[HSE06 hybrid DFT] beta-trisilicon tetranitride (space group P6_3/m), tantalum interstitial (Ta_i), charge +1, spin 1, about S6 symmetry, nucleus: N with 3 Si at 1.73 to 1.74 Å, 3.29 Å from the atom with the most spin, mean of 6 alike: isotropic ¹⁴N hyperfine coupling a = 1.91 MHz, axial ¹⁴N hyperfine coupling b (A∥ = a + 2b) = 0.47 MHz, quadrupole coupling eQVzz/h of ¹⁴N = -2.32 MHz, field-gradient asymmetry η = 0.12, net spin on the atom (in its Voronoi cell) = 0.028 electrons, net s spin on the atom (in its PAW sphere) = 0.001 electrons